{"formula": "Sc5NiAg4 (110) surface", "sg": "P4/mmm", "case": "slab thickness = 9.3 Å", "xc": "r2SCAN meta-GGA", "vacuum work function [eV]": 3.5}
{"formula": "PdAu2Sn2 (001) surface", "sg": "C2/c", "case": "slab thickness = 6.6 Å", "xc": "HISS", "vacuum work function [eV]": 4.4}
{"formula": "Co4AgAl5 (110) surface", "sg": "P4/mmm", "case": "slab thickness = 4.0 Å", "xc": "SG4", "vacuum work function [eV]": 4.7}
{"formula": "Ni8InSn2 (001) surface", "sg": "Immm", "case": "slab thickness = 5.5 Å", "xc": "HISS", "vacuum work function [eV]": 4.8}